Crystal & Functional & Remark & Theoretical Tauc gap [eV] & Index of refraction at 633 nm \\
\hline
Si$_{0.53}$Al$_{0.47}$O$_{1.77}$ glass & r2SCAN with HSE06's shift & a learned potential made the glass & 6.27 & 1.538 \\